Compound  Space group  Method  Energy of formation [eV/atom]
AlTiRu₂  P4/mmm, No. 123  DFT (r2SCAN)  -0.82
Cs₆SI₄  R3̄c, No. 167  r2SCAN+rVV10  -1.62
TiCaGeO₅  C2/c, No. 15  DFT (r2SCAN)  -2.86
Zr₂Hf₇Sc  Cmmm, No. 65  DFT (r2SCAN)  0.06
Ga₂Pt₂ScLa  P3̄m1, No. 164  DFT (r2SCAN)  -1.15
AlPtTcHf  F4̄3m, No. 216  DFT (r2SCAN)  -0.88
Ag₆CaGe₂  P4/mmm, No. 123  DFT (r2SCAN)  -0.15
AuPdY₂  P2₁/m, No. 11  DFT (r2SCAN)  -0.94
RhScO₃  Cmcm, No. 63  DFT (r2SCAN)  -2.33
NpLi₃Cl₈  R3̄m, No. 166  r2SCAN+rVV10  -1.92
GdHTe  P6̄m2, No. 187  DFT (r2SCAN)  -1.33
K₂SiS₃ (potassium metathiosilicate)  C2/m, No. 12  r2SCAN+rVV10  -1.31
MgCo2Ga2  P4/m  DFT (r2SCAN)  -0.12
In₂Sc  Cmmm, No. 65  DFT (r2SCAN)  -0.47
Th₂BeSrN₄  Cmcm, No. 63  DFT (r2SCAN)  -1.51
Sc₂S  P6₃/mmc, No. 194  DFT (r2SCAN)  -1.34